First-principles data

the gas-phase dissociative electron attachment e⁻ + RuO(OH)2 → Ru(OH)2 + O⁻; r²SCAN-D4//ωB97X-D3(BJ) (remark: not checked against measurements; a ground state's spin is unsure); thermochemical threshold Eth(0 K): 3.66 eV
gas-phase ion-pair formation e⁻ + Si(allyl)(OMe)3 → Si(allyl)(OMe)2⁺ (rearranged) + OCH3⁻ + e⁻; B2GP-PLYP-D3(BJ)//ωB97X-D3(BJ) (remark: not checked against measurements); thermochemical threshold Eth(0 K): 9.57 eV
gas-phase ion-pair formation e⁻ + RuCp(CO) → Ru(CO)⁺ + Cp⁻ + e⁻; ωB97M-V//ωB97X-D3(BJ) (remark: not checked against measurements; unsure, as CCSD(T) disagrees); thermochemical threshold Eth(0 K): 9.18 eV
gas-phase ion-pair formation e⁻ + Hf(NMe2)(OH)3 → Hf(OH)3⁺ + NMe2⁻ + e⁻; ωB97M-V//ωB97X-D3(BJ) (remark: not checked against measurements); thermochemical threshold Eth(0 K): 9.88 eV
electron attachment to an isolated Ge(SH)3 molecule with dissociation into neutral Ge(SH)2 and the SH⁻ anion; PBE0-D3(BJ)//ωB97X-D3(BJ) (remark: not checked against measurements); thermochemical threshold Eth(0 K): -0.75 eV
gas-phase electron-impact dissociative ionization GaF2(NH2) + e⁻ → F⁺ + GaF(NH2) + 2e⁻; B2GP-PLYP-D3(BJ)//ωB97X-D3(BJ) (remark: not checked against measurements); thermochemical threshold Eth(0 K): 22.79 eV
gas-phase Br⁺ formation via e⁻ + AsBr → As + Br⁺ + 2e⁻; CCSD(T)//ωB97X-D3(BJ) (remark: not checked against measurements); thermochemical threshold Eth(0 K): 14.13 eV
the gas-phase dissociative electron attachment e⁻ + Fe(CO)3(CNMe) → Fe(CO)2(CNMe)⁻ + CO, CNMe: methyl isocyanide; r²SCAN-D4//ωB97X-D3(BJ) (remark: not checked against measurements; the double hybrid and the other functionals disagree; a ground state's spin is unsure); thermochemical threshold Eth(0 K): 0.14 eV